| Compound | Symmetry | Case | Method | Remark | FWHM at 0 K of the luminescence from electron capture by a centre of charge +2 [eV] |
|---|---|---|---|---|---|
| monoclinic HfO2 | P21/c | Nb on Hf's site next to a vacancy of O, on the O site with 3 Hf neighbours at a mean 2.08 Å, net spin 1 μB at charge +2 and 0 μB at charge +1 | DD-r2SCAN | a lower electronic state was found; such values missed their lab check | 0.47 |